SrNbNO2 in P4mm, tetragonal by GGA-PBEsol -> polycrystalline shear wave velocity 3.336 km s⁻¹, θD^el 463.1 K
Pt2Cu2Mn in R-3m, on the lattice of Pt2Cu2Al by r²SCAN -> polycrystalline shear wave velocity 2.267 km s⁻¹, θD^el 315.7 K